First-principles data

- LiYAsH (P4/nmm, no. 129): DFT-r2SCAN energy above the convex hull 35 meV per atom, cohesive energy 3.83 eV atom⁻¹, D_calc 4.60 g/cm3
- Na2Cd(SO4)2·4H2O (P21/c): DFT-r2SCAN formation energy -1.43 eV atom⁻¹